Computed values

Task: estimate the ωB97X-D3(BJ) result for gaseous InF3(C2H4)⁻ (doublet, anion of: (ethylene)trifluoroindium).
Answer: zero-point energy 1.505 eV

Q: What does binary-encounter-Bethe (BEB) theory on Hartree-Fock orbitals with an ωB97M-V threshold give for gaseous Ir(PF3)3 (name: tris(trifluorophosphine)iridium) (remark: not checked against measurements; Hartree-Fock's electronic state may differ from DFT's)?
A: The total electron-impact ionization cross section at 70 eV is 18.6 Å², the total electron-impact ionization cross section at 100 eV is 19.7 Å², the total electron-impact ionization cross section at 200 eV is 17.8 Å², the total electron-impact ionization cross section at 500 eV is 11.6 Å² and the total electron-impact ionization cross section at 1000 eV is 7.35 Å².